Simulation summary

formula & symmetry & system & functional & remark & cell spin magnetic moment [μ_B] & largest single-site spin moment (m_max) [μ_B] \\
\hline
Cd3HgS3Se & P3m1 & neutral Cd vacancy (site 1 of 3), 32-atom cell & DFT (PBEsol) & doubtful & 0.498 & 0.094 \\